Calculated properties

When PbSnSeTe (space group Pmm2, #25) (-1.2% biaxial strain in the (001) plane) is calculated with r²SCAN, the lattice constant a is 4.360 Å, the lattice constant b is 6.247 Å, the lattice constant c is 9.073 Å, the density is 7.156 g/cm³, the mean distance to the nearest neighbour is 3.005 Å and the shortest distance from Pb to its first shell of neighbours is 3.004 Å.

When Ge2TeSe6 (space group C2/m, #12) (+0.8% biaxial strain in the (010) plane) is calculated with r²SCAN+rVV10, the lattice constant a is 16.35 Å, the lattice constant b is 3.692 Å, the lattice constant c is 7.678 Å, the density is 5.525 g/cm³, the mean distance to the nearest neighbour is 2.596 Å and the shortest distance from Te to its first shell of neighbours is 2.775 Å.